| Formula | Space group | Theory | Remark | Result |
|---|---|---|---|---|
| ZrTi₂Pt | Ama2 | r2SCAN | - | ρ_calc 9.161 g/cm^3; ⟨dNN⟩ 2.641 Å; cell parameter a 5.169 Å; b-axis length 7.337 Å; unit-cell parameter c 7.305 Å; ⟨dNN⟩ (Zr site, 14-fold coordination) 3.016 Å |
| Ti4SnC2Se | P-6m2 | PET-OMAD-S (machine-learned potential) | without LO-TO splitting | highest optical phonon frequency at Γ 606 1/cm |